trigonal HgZnSTe (space group No. 156) / DFT-r2SCAN / unit-cell parameter a: 4.243 angstrom / lattice constant c: 21.04 angstrom
monoclinic lutetium scandium tantalum oxide (LuScTa2O8) (space group No. 5) / DFT-r2SCAN / unit-cell parameter a: 6.848 angstrom / lattice constant b: 10.72 angstrom / lattice constant c: 4.992 angstrom / density ρ: 8.547 g/cm³ / average nearest-neighbor distance: 1.953 angstrom / average nearest-neighbor distance around Lu (CN = 8): 2.308 angstrom
orthorhombic hafnium palladium silicide (HfPdSi) (space group No. 62), W substitutional on Hf (WHf), 12.5% W-doped / DFT-r2SCAN / unit-cell parameter a: 6.513 angstrom / lattice constant b: 3.862 angstrom / lattice constant c: 7.523 angstrom / average bond length at the dopant site (15 nearest neighbors): 2.990 angstrom / change in average atomic volume: -1.592 %
cubic gadolinium vanadium manganese oxide (GdV4Mn3O12) (space group No. 204), Ni substitutional on Mn (Ni_Mn), 1 out of 6 / DFT-PBEsol / unit-cell parameter a: 7.334 angstrom / average bond length at the dopant site (4 nearest neighbors): 1.913 angstrom / change in average atomic volume: -1.108 %
RbScTe2 (space group P63/mmc) / DFT-r2SCAN / unit-cell parameter a: 4.328 angstrom / lattice constant c: 16.91 angstrom
rhombohedral Ti-Mo compound TiMo4 (space group No. 166) / DFT-r2SCAN / unit-cell parameter a: 4.442 angstrom / lattice constant c: 13.70 angstrom
rhombohedral KBi2SbO6 (space group No. 146), P substitutional on Sb (PSb), 1 out of 4 / DFT-HSE06 (remark: doubtful: the cells may differ in a second way, such as a distortion that only some of them made, so their differences needn't come from the stated change) / unit-cell parameter a: 5.903 angstrom / lattice constant c: 15.77 angstrom / change in average atomic volume: 0.371 %
In5Ga2Sn4 (space group C2/m), Ge substituting for Sn (8-fold site), 1 in 12 / DFT-r2SCAN / unit-cell parameter a: 20.02 angstrom / lattice constant b: 3.258 angstrom / lattice constant c: 8.832 angstrom / average bond length at the dopant site (8 nearest neighbors): 3.028 angstrom / change in average atomic volume: -0.659 %
SrRuTeO6 (space group P312) / DFT-HSE06 / unit-cell parameter a: 5.218 angstrom / lattice constant c: 5.382 angstrom
stannite Cu2HgGeS4 (space group No. 121), Pt substitutional on Cu (PtCu), 10% Pt-doped / DFT-r2SCAN / unit-cell parameter a: 5.533 angstrom / lattice constant c: 10.48 angstrom / change in average atomic volume: 0.762 %
monoclinic lead tin sulfide (Pb3SnS4) (space group No. 12) / DFT-r2SCAN / unit-cell parameter a: 13.92 angstrom / lattice constant b: 4.197 angstrom / lattice constant c: 7.273 angstrom / density ρ: 6.896 g/cm³ / average nearest-neighbor distance: 2.941 angstrom / β (conventional cell): 100.0 degrees
monoclinic magnesium cadmium sulfide (MgCd4S5) (space group No. 8), P substitutional on S (PS) (site 2 of 5), 1 out of 15 / DFT-r2SCAN / unit-cell parameter a: 7.143 angstrom / lattice constant b: 4.169 angstrom / lattice constant c: 16.88 angstrom / average bond length at the dopant site (4 nearest neighbors): 2.557 angstrom / change in average atomic volume: 0.436 %
triclinic IrIn6Se2S (space group No. 1), Sn substitutional on In (SnIn) (site 6 of 6), 3.33% Sn-doped / DFT-PBEsol / unit-cell parameter a: 6.531 angstrom / lattice constant b: 6.729 angstrom / lattice constant c: 7.655 angstrom / average bond length at the dopant site (4 nearest neighbors): 2.640 angstrom / change in average atomic volume: 0.515 %
orthorhombic Ga5NPAs3 (space group No. 44), C substitutional on N (CN), 1 out of 5 / DFT-r2SCAN / unit-cell parameter a: 3.814 angstrom / lattice constant b: 3.815 angstrom / lattice constant c: 26.93 angstrom / average bond length at the dopant site (4 nearest neighbors): 2.104 angstrom / change in average atomic volume: 0.226 %
orthorhombic Pb2SSe (space group No. 47), Br substitutional on S (BrS) (site 1 of 2), 1 out of 6 / DFT-r2SCAN (remark: doubtful: the k-mesh, or the interpolation on it, may be too coarse) / unit-cell parameter a: 4.378 angstrom / lattice constant b: 6.119 angstrom / lattice constant c: 12.84 angstrom
trigonal TiPt2Se3Te3 (space group No. 156), Cl substitutional on Te (ClTe) (site 3 of 3), 1 out of 12 / r2SCAN+D3(BJ) / unit-cell parameter a: 3.827 angstrom / lattice constant c: 16.73 angstrom / average bond length at the dopant site (3 nearest neighbors): 2.613 angstrom / change in average atomic volume: -0.176 %
CaCu2O3 (space group Pmmn), Ge substituting for Cu, 1 in 16 / DFT-r2SCAN / unit-cell parameter a: 4.236 angstrom / lattice constant b: 9.832 angstrom / lattice constant c: 3.569 angstrom / average bond length at the dopant site (4 nearest neighbors): 1.846 angstrom / change in average atomic volume: 1.476 %
trigonal U2AsN2 (space group No. 164) / DFT-PBEsol / unit-cell parameter a: 3.776 angstrom / lattice constant c: 6.643 angstrom [measured: a = 3.83, c = 6.739 Å (Ce2O2S type, neutron diffraction)]
triclinic Bi4Sb2S2Te7 (space group No. 1) / rVV10 / unit-cell parameter a: 4.357 angstrom / lattice constant b: 11.33 angstrom / lattice constant c: 11.57 angstrom
orthorhombic Fe-Co-Pt-Ni compound Fe3Co2Pt4Ni (space group No. 25) / DFT-PBEsol / unit-cell parameter a: 2.649 angstrom / lattice constant b: 3.661 angstrom / lattice constant c: 13.16 angstrom
rhombohedral gallium tin iodide (Ga2SnI6) (space group No. 146) / r2SCAN+D3(BJ) / unit-cell parameter a: 7.382 angstrom / lattice constant c: 23.21 angstrom
rhombohedral chromium nickel fluoride (CrNiF6) (space group No. 148) / DFT-r2SCAN / unit-cell parameter a: 4.900 angstrom / lattice constant c: 13.17 angstrom
Sr5Pb3F (space group Fmmm), P substituting for F, 1 in 4 / DFT-r2SCAN / unit-cell parameter a: 12.40 angstrom / lattice constant b: 12.50 angstrom / lattice constant c: 15.92 angstrom / change in average atomic volume: 1.634 %
La4PtSeS2 (space group P2/m), Te substituting for Se, 1 in 4 / DFT-r2SCAN / unit-cell parameter a: 7.435 angstrom / lattice constant b: 4.188 angstrom / lattice constant c: 7.500 angstrom / average bond length at the dopant site (6 nearest neighbors): 3.152 angstrom / change in average atomic volume: 1.262 %